First-principles data

second transition structure along the aqueous pathway for NH3-facilitated Ge–Si scission by water in SiGe modeled as a GeH(OH)2-SiH3 cluster, 3 further explicit waters, etchant at 1 mol/L, associative path; at this point: Ge-Si breaks by B3LYP-D4/C-PCM -> d(Ge–Si) for the bond to the leaving group 3.364 Å, magnitude of the unstable-mode frequency 96 1/cm
the intermediate in the aqueous cleavage of the Ge-Si bond of Ge(SiH3)3-SiH3 (a cluster model of SiGe) by NH2O⁻, 3 further explicit waters, etchant at 1 mol/L, direct path with no adduct; at this point: with the bond broken and a new group on the center by B3LYP-D4/C-PCM -> d(Ge–Si) for the bond to the leaving group 3.865 Å, interatomic distance between Ge and O in the new bond 1.888 Å, entering group–reaction centre–leaving group bond angle 177 °
intermediate in the aqueous oxidation of the Ge-Si bond of GeH(SiH3)2-SiH3 (a cluster model of SiGe) by H2O2 with NH3, 3 further explicit waters, etchant at 1 mol/L, its parts already together, multistep oxidation; at this point: with the bond whole by B3LYP-D4/C-PCM -> d(Ge–Si) for the bond to the leaving group 2.403 Å
third transition state in the aqueous cleavage of the Ge-Si bond of GeH(OH)2-SiH3 (a cluster model of SiGe) by F⁻ with NH4⁺, 3 further explicit waters, etchant at 1 mol/L, its parts already together, associative path; at this point: H transfer by B3LYP-D4/C-PCM -> d(Ge–Si) for the bond to the leaving group 4.228 Å, magnitude of the unstable-mode frequency 977 1/cm